alpha-quartz SiO2 (space group P3221), Mg on Si's site next to Sn on Si's site, charge -1, spin 1/2, about C1 symmetry, nucleus: Si with 4 O at 1.60 to 1.63 Å, 3.37 Å from the atom with the most spin by DD-PBE0 on HSE06 geometries (remark: HSE06, which gave the structure, may spread the hole too far; the isotropic part lacks core polarization) => isotropic ²⁹Si hyperfine coupling a 11.0 MHz, axial ²⁹Si hyperfine coupling b (A∥ = a + 2b) -1.54 MHz
gaseous CoCp(C2Me2), name: (2-butyne)(cyclopentadienyl)cobalt by G0W0@ωB97X-D3(BJ)//ωB97X-D3(BJ) (remark: not checked against measurements; a ground state's spin is unsure) => binding energy of occupied level 1 (counted from the highest, with levels of like energy grouped) 7.3 eV, binding energy of occupied level 2 (counted from the highest, with levels of like energy grouped) 7.7 eV, binding energy of occupied level 3 (counted from the highest, with levels of like energy grouped) 7.7 eV, binding energy of occupied level 4 (counted from the highest, with levels of like energy grouped) 7.9 eV, binding energy of occupied level 5 (counted from the highest, with levels of like energy grouped) 8.4 eV, binding energy of occupied level 6 (counted from the highest, with levels of like energy grouped) 8.6 eV
a-In-Ga-Sn-O (In:Ga:Sn = 4:1:1) containing an H_i defect, sample average by r2SCAN + transition-state theory (remark: a learned potential made the glass; the activation energy is too high, to judge by measurements on In-Ga-Zn oxides) => log10 of the defect's diffusivity in cm²/s (at 100 °C, Fermi level at the conduction band minimum, with trapping at charge -1) -19.0, log10 of the defect's diffusivity in cm²/s (at 200 °C, Fermi level at the conduction band minimum, with trapping at charge -1) -15.4, log10 of the defect's diffusivity in cm²/s (at 300 °C, Fermi level at the conduction band minimum, with trapping at charge -1) -13.0, log10 of the defect's diffusivity in cm²/s (at 400 °C, Fermi level at the conduction band minimum, with trapping at charge -1) -11.3
bare Si(111), with adatoms and rest atoms (2×2), C atom (bonded to 3 H and C) of intact adsorbed EtSH, coverage 0.65 per nm² by r2SCAN on r2SCAN+rVV10 geometries (remark: the real surface's full reconstruction is left out; at best metastable, as a reacted form is lower) => Bader charge of C (ground state) -0.01 e, Bader charge of C (with the core hole, counting its charge) -1.11 e, adsorbate's gain of Bader electrons with the core hole (which overstates the charge transfer) 0.16
α-Al2O3 (space group R-3c), substitutional Cd impurity at the Al site, charge +1, spin 1, about C3 symmetry, nucleus: O with 3 Al at 1.84 to 1.96 Å and 1 Cd at 2.04 Å, 2.8 Å from the atom with the most spin, mean of 3 alike by PBEsol on HSE06 geometries => isotropic ¹⁷O hyperfine coupling a -8.27 MHz, axial ¹⁷O hyperfine coupling b (A∥ = a + 2b) -16.9 MHz, quadrupole coupling eQVzz/h of ¹⁷O -4.25 MHz, net spin on the atom (in its Voronoi cell) 0.201 electrons
CCHCHCO adsorbed on Pt(111) by rev-vdW-DF2 => net Bader charge on the adsorbate -0.16 e, work function change on adsorption (one adsorbate per 1.29 nm²) -0.44 eV, highest harmonic wavenumber of the adsorbate 3078 cm-1
Ge(100)(2×1) with two H atoms per dimer (one on each Ge), etch step (*Ge)2Ge(OH)2 + H2O(g) → (*Ge)Ge(OH)3 + *GeH (H2O breaking the Ge-Ge back bond; once the site has reacted with 1 H2O), 1.28 nm² surface cell by HSE06-D3(BJ)//r2SCAN+rVV10 with a ωB97M-V cluster correction (remark: r2SCAN+rVV10 missed its lab check on barriers) => activation barrier (from the adsorbed state) 1.73 eV, transition-state energy (relative to the separated reactants) 1.27 eV, reverse barrier 1.11 eV
single indium adatom on the clean (001) face of tetragonal W2N isostructural with β-Mo2N by transition-state theory on RPBE with rev-vdW-DF2's prefactor (remark: the same calculation in r2SCAN+rVV10 missed its lab check on barriers; the surface is metastable, as it has a lower form) => rate per path of hopping in the easiest direction (25 °C) 850 s⁻¹, rate per path of hopping in the easiest direction (100 °C) 73000 s⁻¹, rate per path of hopping in the easiest direction (250 °C) 1.2e+07 s⁻¹, rate per path of hopping in the easiest direction (400 °C) 2e+08 s⁻¹
AlN(0001), with three F for every four top Al atoms, etch step *AlF + HF(g) → *AlF-F + H (on 1 N) (HF splitting its H-F bond), at a site with one Al that starts bonded to F at 1.67, N at 1.91, N at 1.93 and N at 1.93 Å, 1.00 nm² cell by rev-vdW-DF2//r2SCAN+rVV10 (remark: not checked against measurements; the polar slab has an unscreened field) => adsorption energy before reaction (negative if bound) -1.30 eV, reaction energy (from the separated reactants to the product) -0.82 eV
pre-reactive complex for the silylation reaction ReCl5 + Si2H6 → Re(SiH3)Cl4 + SiH3Cl in the gas phase, spin multiplicity 3 by r2SCAN-D4//ωB97X-D3(BJ) (ωB97X-V for some structures) (remark: not checked against measurements; strong spin-orbit coupling is left out) => enthalpy at 298 K relative to the separated reactants -10.6 kJ/mol
Ti–O bond cleavage in Ti(OH)3-OTi(OH)3 (a cluster model of TiO2) by HF in aqueous solution, pathway with the entering group first bound to the metal, at 1 M etchant with 3 more explicit waters by PBE0-D3(BJ)/SMD//B3LYP-D4 (remark: this method missed its lab check; includes the metal's uptake of water; the metal may hold too few waters; forms with a further bridge, which can be much lower, were left out) => Gibbs energy of the reactant complex relative to the separated reactants (25 °C) 1.1 kJ/mol, Gibbs energy of the first transition state relative to the separated reactants (Ti-F forms and H transfer, 25 °C) 16.6 kJ/mol, Gibbs energy of the intermediate relative to the separated reactants (with the bond whole and a new group other than water on the metal, 25 °C) -26.0 kJ/mol, Gibbs energy of the second transition state relative to the separated reactants (Ti-O breaks, 25 °C) 27.2 kJ/mol, Gibbs energy of the product complex relative to the separated reactants (25 °C) 14.6 kJ/mol
am-Ga2O3, Ga atom (bonded to 4 O; 3.58 Å from the defect) at an O vacancy (charge +2; the missing O was bonded to 2 Ga; nearest metals Ga at 2.5 Å, Ga at 2.9 Å, Ga at 3.2 Å, Ga at 3.4 Å and Ga at 3.6 Å) by DFT-r2SCAN (remark: such values missed their lab check; a learned potential made the glass; includes a lasting rearrangement of the glass) => quadrupole coupling C_Q of ⁷¹Ga -16.8 MHz, field-gradient asymmetry η 0.67